{"formula": "SrPd2In", "sg": "R-3m", "case": "neutral Sr interstitial, 32-atom cell", "xc": "BEEF-vdW", "average DOS within approximately ±0.4 eV of the Fermi level [states/eV per atom]": 0.479}
{"formula": "orthorhombic SnClBr", "sg": "Pnma, no. 62", "case": "neutral V_Sn center, 24-atom cell, μ_i = μ_i(pure element)", "xc": "HSE06", "remark": "doubtful: it includes the strain energy of another functional's geometry", "formation energy E_f [eV]": 2.1}
{"formula": "monoclinic NiCs2P2S6", "sg": "P21/c, no. 14", "case": "Ba_Cs center, 1 out of 8", "xc": "r2SCAN", "lattice parameter a [angstrom]": 6.001, "b [angstrom]": 12.61, "unit-cell parameter c [angstrom]": 9.528, "average nearest-neighbor distance at the 17-coordinate dopant site [angstrom]": 3.766, "ΔV_atom/V_atom [%]": -1.732}
{"formula": "AlPd4Sc5", "case": "(101)-oriented film, parent-cubic {510} orientation, with a thickness of about 10 Å", "xc": "PBEsol", "lattice parameter a [angstrom]": 3.286, "b [angstrom]": 16.77, "mean NN distance [angstrom]": 2.732, "thickness excluding van der Waals radii [angstrom]": 9.012}
{"formula": "tetragonal NiRb2Cl5", "sg": "I4mm, no. 107", "xc": "PBEsol", "hole conductivity effective mass (directional harmonic mean) [m0]": 1.835, "Hill shear modulus [GPa]": 6.71, "VRH Young's modulus [GPa]": 17.29, "C11 [GPa]": 21.15, "C12 [GPa]": 8.70, "C13 [GPa]": 10.69}
{"formula": "trigonal InSiS3", "sg": "P-31m, no. 162", "case": "Sb_Si center, 1 out of 6", "xc": "PET-OMat-S+D3(BJ) (machine-learned potential)", "ΔE_sub [eV]": 2.1}
{"formula": "TiSn2TaS8", "sg": "P2/m", "xc": "optPBE-vdW", "mean atomic volume [Å³ per atom]": 23}
{"formula": "Y4As3Te", "sg": "P63/mmc", "case": "neutral As vacancy (site 1 of 2), 48-atom cell", "xc": "r2SCAN", "avg. 1NN radial relaxation around the defect (+ outward, − inward) [angstrom]": 0.071, "largest host-atom relaxation distance [angstrom]": 0.071}
{"formula": "monoclinic Pd7V5(110) surface", "sg": "C2/m, no. 12", "case": "film 10.3 angstroms in thickness", "xc": "HSE06", "E_vac − E_F [eV]": 4.5}
{"formula": "NbHf3VC5", "case": "(010)-oriented film, approximately 9 Å thick, indexed in the ordered unit cell, with Ta on the outermost Nb sites", "xc": "HSE06", "average DOS within approximately ±0.2 eV of the Fermi level [states/eV per atom]": 0.133}
{"formula": "LaPtAuSi2", "sg": "P4/nmm", "case": "(100) surface, 10.8 Å film", "xc": "HSE06", "calculated band gap [eV]": 0.0}
{"formula": "cubic Zn7Ta", "sg": "Fm-3m, no. 225", "case": "Hg_Zn center (next to 12 Zn), 1 out of 28", "xc": "HSE06", "average DOS within approximately ±0.4 eV of the Fermi level [states/eV per atom]": 0.260}